r²SCAN predicts that trigonal Ge7 Nb10 (space group P3̄1m, no. 162) has a compression modulus of 186 GPa.

r²SCAN gives rhombohedral Li1 S2 Y1 (space group R3̄m, no. 166) a compression modulus of 51 GPa.

r²SCAN predicts that tetragonal Mn1 Ni2 Pd1 (space group P4/mmm, no. 123) has a compression modulus of 177 GPa.

r²SCAN predicts that HfPd2Pt (space group P4/mmm) has a compression modulus of 214 GPa.

r²SCAN predicts that tetragonal Ga1 O4 Ta1 (space group I4₁md, no. 109) has a compression modulus of 233 GPa.

r²SCAN predicts that hexagonal Ir1 Sc1 Sn1 (space group P6̄2m, no. 189) has a compression modulus of 134 GPa.

r²SCAN gives tetragonal Co1 Mn2 Zn1 (space group P4mm, no. 99) a compression modulus of 109 GPa.

r²SCAN gives monoclinic Ge1 Pt1 Y2 (space group P2₁/m, no. 11) a compression modulus of 96 GPa.

r²SCAN gives tetragonal Al3 La2 Sn1 Zn4 (space group P4̄m2, no. 115) a compression modulus of 74 GPa.

r²SCAN+rVV10 gives InSnF3 (space group Cm) a compression modulus of 11 GPa.

r²SCAN gives tetragonal Ge2 Pt2 Y1 (space group P4/nmm, no. 129) a compression modulus of 143 GPa.

r²SCAN+rVV10 gives rhombohedral La2 Rh1 Te1 (space group R3̄m, no. 166) a compression modulus of 66 GPa.

r²SCAN+rVV10 gives Cu2CdSnTe3Se (space group Cm) a compression modulus of 54 GPa.